DFT results

orthorhombic BaMgS2 (No. 62) was studied in r²SCAN+rVV10, where its shear modulus of elasticity equals 29 GPa and its tensile modulus equals 75 GPa.

Within r2SCAN, CoNiPt2 (P4/mmm) is found to have a shear modulus of elasticity of 104 GPa and a tensile modulus of 271 GPa.

ScCrO3 (Pnma) was studied in r2SCAN, where its shear modulus of elasticity equals 107 GPa and its tensile modulus equals 276 GPa.

Within PBEsol, trigonal Li8LuScTe13Ti4 (No. 156) is found to have a shear modulus of elasticity of 23 GPa and a tensile modulus of 57 GPa.

tetragonal AlNb2O6 (No. 136) was studied in r2SCAN, where its shear modulus of elasticity equals 124 GPa and its tensile modulus equals 318 GPa.

Within PBEsol, rhombohedral Al4Pd2Sc (No. 166) is found to have a shear modulus of elasticity of 59 GPa and a tensile modulus of 152 GPa.

Within r²SCAN+rVV10, orthorhombic SeO2 (selenium dioxide) (No. 64) (no spin) is found to have a shear modulus of elasticity of 10.7 GPa and a tensile modulus of 27.9 GPa.

Within r²SCAN+U, Ti3O5 (P21/c) is found to have a shear modulus of elasticity of 79 GPa and a tensile modulus of 208 GPa.

orthorhombic AlAu2Ca (No. 62) was studied in r2SCAN, where its shear modulus of elasticity equals 29 GPa and its tensile modulus equals 77 GPa.

orthorhombic FeIn4MgO8 (No. 17) was studied in r²SCAN+U, where its shear modulus of elasticity equals 51 GPa and its tensile modulus equals 138 GPa.

Within r²SCAN+U, monoclinic CrCuLiMgO4 (No. 10) is found to have a shear modulus of elasticity of 93 GPa and a tensile modulus of 233 GPa.

Within r²SCAN+U, tetragonal VO2 (vanadium dioxide) (No. 128) is found to have a shear modulus of elasticity of 65 GPa and a tensile modulus of 172 GPa.

Within r2SCAN, Ti2GeSi (P21/m) is found to have a shear modulus of elasticity of 91 GPa and a tensile modulus of 226 GPa.

Within r2SCAN, trigonal Be2CaP2 (No. 164) is found to have a shear modulus of elasticity of 66 GPa and a tensile modulus of 157 GPa.

Fe5Sn (P-3m1) was studied in r2SCAN, where its shear modulus of elasticity equals 55 GPa and its tensile modulus equals 147 GPa.

Fe3Ru4Ga (Im-3m) was studied in r2SCAN, where its shear modulus of elasticity equals 117 GPa and its tensile modulus equals 301 GPa.

orthorhombic Co2N (dicobalt nitride) (No. 65) was studied in PBEsol, where its shear modulus of elasticity equals 103 GPa and its tensile modulus equals 274 GPa.

monoclinic GaHf3SiTa (No. 5) was studied in r2SCAN, where its shear modulus of elasticity equals 108 GPa and its tensile modulus equals 263 GPa.

orthorhombic AuKTe (No. 51) was studied in r²SCAN+rVV10, where its shear modulus of elasticity equals 10.6 GPa and its tensile modulus equals 27.1 GPa.

Within r2SCAN, orthorhombic HfMn4Si3 (No. 63) is found to have a shear modulus of elasticity of 98 GPa and a tensile modulus of 237 GPa.

Within r2SCAN, hexagonal B7Os6Pt (No. 187) is found to have a shear modulus of elasticity of 198.4 GPa and a tensile modulus of 502 GPa.

Within r²SCAN+rVV10, trigonal BiSnTe (No. 164) is found to have a shear modulus of elasticity of 18 GPa and a tensile modulus of 44 GPa.

Within r2SCAN, tetragonal GeMgMn (No. 129) is found to have a shear modulus of elasticity of 45 GPa and a tensile modulus of 111 GPa.

cubic Be2CoIr (No. 225) (no spin) was studied in r2SCAN, where its shear modulus of elasticity equals 122 GPa and its tensile modulus equals 312 GPa.

Within r2SCAN, trigonal Al2F15Sb3 (No. 157) is found to have a shear modulus of elasticity of 12 GPa and a tensile modulus of 32 GPa.

Within r²SCAN+U, monoclinic FeGa4NaO8 (No. 8) is found to have a shear modulus of elasticity of 73 GPa and a tensile modulus of 193 GPa.

tetragonal F16Li3SnY3 (No. 81) was studied in r2SCAN, where its shear modulus of elasticity equals 29 GPa and its tensile modulus equals 78 GPa.

cubic Al5Hf2Ni6 (No. 200) was studied in r2SCAN, where its shear modulus of elasticity equals 93 GPa and its tensile modulus equals 235 GPa.

rhombohedral Mo3N2 (No. 166) was studied in r2SCAN, where its shear modulus of elasticity equals 154 GPa and its tensile modulus equals 401 GPa.

Within r2SCAN, Y3Fe4Rh2Ge2Si4 (I4/mmm) is found to have a shear modulus of elasticity of 72 GPa and a tensile modulus of 182 GPa.

KMgP (P4/nmm) was studied in r²SCAN+rVV10, where its shear modulus of elasticity equals 22 GPa and its tensile modulus equals 56 GPa.

Within PBEsol, tetragonal AlCo5Si2 (No. 123) is found to have a shear modulus of elasticity of 118 GPa and a tensile modulus of 301 GPa.